Q: What does MACE-MPA-0 (machine-learned potential) give for ordered InP₀.₂₅As₀.₂₅Sb₀.₅ in P3m1 (remark: without LO-TO splitting)?
A: The highest optical phonon frequency at Γ is 301 cm-1.

Q: What does r2SCAN+SOC give for a substitutional Pd impurity at the Nb site in A15 PtNb₃ in Pm-3n (1 in 24)?
A: The density of states N(E) averaged over approximately E_F ± 0.4 eV is 0.923 states/eV per atom.

Q: What does HSE06 give for Te substituting for Br in K2PtBr4 in P4/mmm (1 in 16) (remark: doubtful: the result may have an error that comes from the set-up or the analysis)?
A: The highest spin moment of any atom is 0.362 Bohr magnetons.

Q: What does r2SCAN+SOC give for a neutral Cu-on-Ag antisite in Cu₂AgAu in Pmmm (32-atom cell, from the pure elements) (remark: doubtful: it includes the strain energy of another functional's geometry)?
A: The energy of formation is 0.0 eV.

Task: estimate the r²SCAN result for the (100) surface of Sr2CuOsO6 in I4/m (8.0 Å film).
Answer: valence band maximum below the vacuum level 4.6 eV

Task: estimate the HSE06 result for a (001) film of Ba4PbAt4 (about 11 Å thick (on the ordered crystal's own axes), with Cl for the outermost At).
Answer: electron affinity 1.7 eV

Task: estimate the PBEsol result for SnCuAg₂Se₄ in I-4.
Answer: volume per atom 25 Å3/atom

Task: estimate the vdW-DF2 result for Hg substituting for Ga (4-fold site) in ScIr2Ga7 in Fmmm (1 in 21) (remark: doubtful: it includes the strain energy of another functional's geometry).
Answer: substitution energy 1.2 eV

Task: estimate the PBEsol result for a (11-20)-oriented NaO surface in P6₃/mmc (5.5 Å film).
Answer: computed minimum direct band gap 1.610 eV

Q: What does HSE06 give for a substitutional Si impurity at the Ru site in RuB₂ in Pmmn (25% Si)?
A: The density of states N(E) averaged over approximately E_F ± 0.4 eV is 0.241 states/eV per atom.

Task: estimate the r2SCAN+rVV10 result for Se substituting for Sb (site 1 of 8) in In3Ga4AlSb8 in Pm (1 in 16) (remark: doubtful: it includes the strain energy of another functional's geometry).
Answer: substitution energy -0.2 eV

Task: estimate the PBEsol result for a (10-10) film of Ba5Ca (about 13 Å thick ({11-20} on the underlying hexagonal axes)).
Answer: lattice parameter a 6.944 Å, b-axis length 7.367 Å, average nearest-neighbor distance 4.097 Å and height difference Δz between the highest and lowest atoms 11.24 Å

Q: What does SCAN+rVV10 give for orthorhombic PtSi?
A: The density of states N(E) averaged over approximately E_F ± 0.4 eV is 0.219 states/eV per atom.

Task: estimate the HSE06 result for a substitutional Pb impurity at the Bi site in Bi₃Pd₃Sb in R-3 (1 in 12).
Answer: density of states N(E) averaged over approximately E_F ± 0.4 eV 0.384 states/eV per atom

Task: estimate the HISS result for a (100)-oriented Bi₂CoLa₄ surface in I4/mmm (5.0 Å film).
Answer: workfunction 2.9 eV

Task: estimate the r²SCAN result for Se substituting for Te (next to 2 Hg and 2 Zn) in CdHgZn2Te4 in P-4m2 (6.25% Se).
Answer: computed largest gap near E_F 0.828 eV and computed gap between the highest occupied and lowest unoccupied levels 0.828 eV

Task: estimate the LDA result for Si substituting for C in Y2CBr2 in R-3m (1 in 7).
Answer: computed largest gap near E_F 0.532 eV and computed gap between the highest occupied and lowest unoccupied levels 0.532 eV

Task: estimate the r²SCAN result for GaHg₂CuTe₂S₂ in C2.
Answer: volume per atom 26 Å3/atom

Task: estimate the HSE06 result for Ag4Tl4S6TeSe in P1.
Answer: computed band gap E_g 0.3 eV

Task: estimate the PBEsol result for RuCs₄O₄ in I4/m (remark: not the ground state).
Answer: highest spin moment of any atom 1.048 Bohr magnetons

Task: estimate the r²SCAN result for a (110)-oriented AlCu₂Y₃ surface in P4/mmm (4.9 Å film).
Answer: average nearest-neighbor distance 2.784 Å, vertical distance between the film's topmost and bottommost nuclei 2.804 Å and shortest interatomic contact 2.733 Å

Task: estimate the PBEsol result for a slab model of the (10-10) surface of Al₂MgB₆ (about 14 Å thick ({11-20} on the underlying hexagonal axes)).
Answer: lattice parameter a 3.283 Å, b-axis length 5.241 Å, average nearest-neighbor distance 1.936 Å and height difference Δz between the highest and lowest atoms 12.32 Å

Task: estimate the HSE06 result for ordered CoNiGe₀.₅Si₁.₅ in Pm.
Answer: density of states N(E) averaged over approximately E_F ± 0.4 eV 0.196 states/eV per atom

Task: estimate the PET-OMat-S (machine-learned potential) result for the (101) surface of MnAl in I41/amd (6.6 Å film).
Answer: surface energy γ 2.1 J/m²